| compound | symmetry | system | method | remark | result |
|---|---|---|---|---|---|
| ordered Hf₀.₅Ti₀.₅Si | Cmmm | - | DFT-PBEsol | - | density of states within about 0.2 eV of the Fermi energy 0.500 states/eV per atom |
| NiCu₃ | Pmmm | under biaxial strain of -3.6% in the (001) plane | DFT (LDA) | - | density of states within about 0.2 eV of the Fermi energy 0.479 states/eV per atom; ⟨v_F⟩ 5.291 10⁵ m/s |
| Rb₂Na₂PCl | R3̄m | - | PBE+SOC | doubtful | density of states within about 0.2 eV of the Fermi energy 0.243 states/eV per atom |
| MoP | P6̄m2 | under biaxial strain of +2.4% in the (0001) plane, other dimensions fixed | rSCAN | - | density of states within about 0.2 eV of the Fermi energy 0.442 states/eV per atom; ⟨v_F⟩ 5.596 10⁵ m/s; strain energy 23.69 meV per atom; average in-plane stress (σ_xx + σ_yy)/2 (tensile > 0) 10.40 GPa |
| Ti₄NbN₅ | C2/m | under biaxial strain of +2.25% in the (100) plane, other dimensions fixed | DFT-PBE | - | density of states within about 0.2 eV of the Fermi energy 0.465 states/eV per atom; strain energy 18.44 meV per atom; average in-plane stress (σ_xx + σ_yy)/2 (tensile > 0) 13.62 GPa |
| WN | P63mc | -2.4% biaxial strain in the (0001) plane | DFT-PBEsol | - | density of states within about 0.2 eV of the Fermi energy 0.615 states/eV per atom; ⟨v_F⟩ 4.287 10⁵ m/s; strain energy 20.95 meV per atom; average in-plane stress (σ_xx + σ_yy)/2 (tensile > 0) -12.50 GPa |
| BaNi2AsP | I4mm | - | DFT-PBE | - | density of states within about 0.2 eV of the Fermi energy 0.748 states/eV per atom |
| TaTiWMo | Pmmn | +3% [100] uniaxial strain | TPSS | - | density of states within about 0.2 eV of the Fermi energy 0.990 states/eV per atom |